amorphous GeO2 network, one H2O molecule, energetically preferred site in one glass model, centered 2.4 Å from the nearest atom of the unperturbed network, closest approach H–O at 1.77 Å, guest at rest
functional: r2SCAN+rVV10
remark: a learned potential made the glass
net Bader charge on the molecule: 0.07 e
largest bond distance within the molecule: 0.990 Å
largest single-atom displacement of the glass network: 0.33 Å
deformation energy of the glass: 0.58 eV

amorphous MgAl2O4 network, one triplet O2 molecule, single-cell bottleneck, center-to-nearest-atom distance 1.05 Å in the pristine glass, closest approach 2.02 Å between O and Al, evaluated at the transition state
functional: r2SCAN+rVV10
remark: a learned potential made the glass; bonds of the glass change; the search can miss sites where the gas takes an electron or reacts; for the intact gas, which may also react with the glass; what the saddle joins is unconfirmed; the gas is partly an ion, which semilocal DFT favours; some of the gas's spin passes to the glass; another electronic state may be lower; a lower path may be missing; the top is approximate, as no saddle converged
net Bader charge on the molecule: -0.79 e
proportion of the isolated molecule's spin that remains localised on it: 0.61
bond length r of the molecule: 1.328 Å
largest single-atom displacement of the glass network: 1.28 Å
deformation energy of the glass: 2.89 eV

amorphous TiSi2O6, one H2O molecule, at one cell's bottleneck, in a ring of 4 Ti, 5 Si and 9 O atoms, centred 1.92 Å from the nearest atom of the undisturbed glass, closest contact H to O 2.21 Å, at the transition state
functional: r2SCAN+rVV10
remark: a learned potential made the glass; a lower path may be missing
net Bader charge on the molecule: 0.02 e
largest bond distance within the molecule: 0.974 Å
largest single-atom displacement of the glass network: 0.62 Å
deformation energy of the glass: 0.68 eV

amorphous Na2Si2O5 network, one triplet O2 molecule, at the transition state in the bottleneck of one cell, centered 0.59 Å from the nearest atom of the unperturbed glass, shortest contact O···O 2.21 Å
functional: r2SCAN+rVV10
remark: a learned potential made the glass; bonds of the glass change; the search can miss sites where the gas takes an electron or reacts; a lower path may be missing
net Bader charge on the molecule: -0.25 e
proportion of the isolated molecule's spin that remains localised on it: 0.89
bond length r of the molecule: 1.251 Å
largest single-atom displacement of the glass network: 1.96 Å
deformation energy of the glass: 1.11 eV

amorphous LaAlO3 network, one N2 molecule, at one cell's bottleneck, in a ring of 5 Al and 5 O atoms, centred 1.68 Å from the nearest atom of the undisturbed glass, closest contact N to O 2.39 Å, at the transition state
functional: r2SCAN+rVV10
remark: a learned potential made the glass; bonds of the glass change
net Bader charge on the molecule: -0.20 e
bond length r of the molecule: 1.120 Å
largest single-atom displacement of the glass network: 0.97 Å
deformation energy of the glass: 0.82 eV

normal-density amorphous SiO2 generated by bond switching, one HCl molecule, at one cell's bottleneck, in a ring of 7 Si and 7 O atoms, centred 2.36 Å from the nearest atom of the undisturbed glass, closest contact H to O 1.47 Å, at the transition state
functional: r2SCAN+rVV10
remark: the glass is a bond-switching model
net Bader charge on the molecule: -0.04 e
bond length r of the molecule: 1.316 Å
largest single-atom displacement of the glass network: 0.41 Å
deformation energy of the glass: 0.57 eV

amorphous SiC:H with a hydrogen content of 42 at.% (simulation cell Si40C44H60), one HCl molecule, at one cell's bottleneck, in a ring of 9 Si and 9 C atoms, centred 1.63 Å from the nearest atom of the undisturbed glass, closest contact H to H 1.46 Å, at the transition state
functional: r2SCAN+rVV10
remark: the glass is a bond-switching model; for the intact gas, which may also react with the glass
net Bader charge on the molecule: -0.07 e
bond length r of the molecule: 1.317 Å
largest single-atom displacement of the glass network: 1.24 Å
deformation energy of the glass: 1.42 eV